Simulation summary

6-layer stack of WSe2 in AbA BcB CaC AbA CaC AbA stacking, sites lettered from the bottom, anions in capitals by HSE06 on r²SCAN+rVV10 geometries (remark: not checked against measurements) -> layer-resolved CBM weight (layer 5, numbered bottom to top) 8 %, layer-resolved CBM weight (layer 6, numbered bottom to top) 2 %